DFT results

When SrNiGa3 [I4mm] is calculated with DFT (PBEsol), the formation enthalpy is -0.5 eV/atom.

We ran WC on YNiAg [Pmma] (remark: doubtful: it includes the strain energy of another functional's geometry) and found that its formation enthalpy is -0.3 eV/atom.

When ordered Cd0.8Hg0.2Se [I4/mmm] is calculated with DFT (r2SCAN), the formation enthalpy is -0.5 eV/atom.

We ran DFT-LDA on ordered Ba0.25Ca0.75Se [Cmmm] (remark: doubtful: it includes the strain energy of another functional's geometry) and found that its formation enthalpy is -2.0 eV/atom.